{"formula": "hexagonal Au1 Si1 Y1", "sg": "P-6m2", "case": "neutral vacant gold site, 36-atom supercell, elemental reference states", "xc": "PET-OMAD-S (machine-learned potential)", "formation energy E_f [eV]": 2.1}
{"formula": "orthorhombic Mo2 Ta2 W1", "sg": "Fmm2", "case": "neutral vacant tantalum site (next to 4 Mo and 4 Ta), 35-atom supercell, elemental reference states", "xc": "PET-OMat-S (machine-learned potential)", "formation energy E_f [eV]": 3.6}
{"formula": "tetragonal Al6 Cu1 Ta1", "sg": "P4/mmm", "case": "neutral aluminum on the tantalum site, 32-atom supercell, elemental reference states", "xc": "r²SCAN+SOC", "formation energy E_f [eV]": 0.8}
{"formula": "tetragonal Al1 Ga1 Ti1", "sg": "I41/amd", "case": "neutral vacant aluminum site, 24-atom supercell, elemental reference states", "xc": "PET-OMAD-S (machine-learned potential)", "formation energy E_f [eV]": 2.0}
{"formula": "tetragonal Au1 Br4 Cl2 Cs2 Cu1", "sg": "I4/mmm", "case": "neutral vacant bromine site, 30-atom supercell, elemental reference states", "xc": "HSE06", "remark": "doubtful: it includes the strain energy of another functional's geometry", "formation energy E_f [eV]": 0.8}
{"formula": "NiSiP2", "sg": "P-4m2", "case": "neutral P-on-Ni antisite, 32-atom cell, from the pure elements", "xc": "HSE06", "remark": "doubtful: it includes the strain energy of another functional's geometry", "formation energy E_f [eV]": 0.5}
{"formula": "hexagonal Al3 Cu3 Ni2", "sg": "P-62m", "case": "neutral aluminum on the nickel site, 24-atom supercell, elemental reference states", "xc": "LDA", "remark": "doubtful: it includes the strain energy of another functional's geometry", "formation energy E_f [eV]": 1.4}
{"formula": "ZnGa2SSe3", "sg": "P1", "case": "neutral Ga interstitial, 35-atom cell, from the pure elements", "xc": "PET-OMat-S (machine-learned potential)", "formation energy E_f [eV]": 1.7}